Simulation summary

a mean-field microkinetic model on optB88-vdW//rev-vdW-DF2 (worse than guessing on published processes) run on Mo deposition on an Mo(110) substrate by thermal ALD with sequential exposures to MoO₂I₂ and then B₂H₆, doses: 10 Pa for 2 s then 100 Pa for 10 s, with 5 s purges (remark: this model missed its lab check; saturation is unsure, as dense layers rebuild the surface; no growth of Mo, with solid B6O favoured; that may be false, as this functional puts deposition too far uphill) finished: net Mo growth per cycle (100 °C) = 0.00 atoms/nm²
a mean-field microkinetic model on rev-vdW-DF2 (worse than guessing on published processes) run on MoCl₅/SiH₄ thermal ALD of Mo₃Si (MoCl₅ dosed first) on Si-terminated Mo₃Si(110), doses: 10 Pa for 2 s then 100 Pa for 10 s, with 5 s purges (remark: this model missed its lab check; some by-products' volatility is assumed; by-products leave only because the model's crowding weakens their binding; self-limited growth, off the film's composition; the amount may depend on the film's assumed reach) finished: net Mo growth per cycle (300 °C) = 2.5 atoms/nm², net Si growth per cycle (300 °C) = 4.9 atoms/nm²
a mean-field microkinetic model on r2SCAN+rVV10//rev-vdW-DF2 (worse than guessing on published processes) run on thermal ALD of MoSi2 on Si-terminated tetragonal MoSi2(112) from Mo(N(CH3)2)4, then Si3H8, doses: 10 Pa for 2 s then 100 Pa for 10 s, with 5 s purges (remark: this model missed its lab check; growth from the precursor alone may be false; the model has no sink for the precursor's carbon, so any that stays limits growth; saturation is unsure, as dense layers rebuild the surface; self-limited growth, with solid Si3N4 favoured) finished: net Mo growth per cycle (200 °C) = 0.54 atoms/nm², net Si growth per cycle (200 °C) = 1.1 atoms/nm²